Calculated properties

We ran HSE06 on r²SCAN geometries on an In atom (with a share of the trapped electrons; neighbours O at 2.14, 2.18, 2.19 and 2.19 Å; nearest metal Ga at 2.64 Å; 2.55 Å from the defect) at an O vacancy holding one H (charge -1; as H on metal; the missing O was bonded to 1 In, 1 Ga and 2 Zn; nearest metals Zn at 1.7 Å, Ga at 2.0 Å, Zn at 2.3 Å, In at 2.5 Å and Zn at 3.2 Å) in a-InGaZnO$_{4}$ (low density, 4.75 g/cc) (remark: such values missed their lab check, which had only other elements; a learned potential made the glass; it may ionize in a larger cell; metals trap two of the electrons, and in HSE06 such forms are almost never as stable as charge +1) and found that its quadrupole coupling C_Q of ¹¹⁵In is -258 MHz and its field-gradient asymmetry η is 0.49.